{"compound": "an O vacancy with added 2 H near the interface of Si4O5N2 on Si(001)", "system": "4.7 Å into the amorphous Si4O5N2 from interface 1", "method": "DFT-r2SCAN", "remark": "one site in one model; the defect moves or rebonds away from this site; its rebonding leaves an atom further out short of a bond; its depth differs with its charge; not checked against measurements", "binding energy (positive if bound) relative to 2 separate atoms of interstitial H 4.3 Å into the amorphous Si4O5N2 (Fermi level at the VBM of Si) [eV]": 4.47}